Calculated properties

* BiBrSr<sub>2</sub> [R-3m]: PET-OMat-S (machine-learned potential) Hill shear modulus 10.27 GPa, E<sub>Hill</sub> 26.19 GPa, c<sub>11</sub> 40.32 GPa, c<sub>12</sub> 15.11 GPa, c<sub>13</sub> 11.92 GPa, c<sub>33</sub> 23.34 GPa
* PSnTi<sub>2</sub> [P6<sub>3</sub>/mmc]: LDA (remark: doubtful: it includes the strain energy of another functional's geometry) formation energy per atom -0.88 eV/atom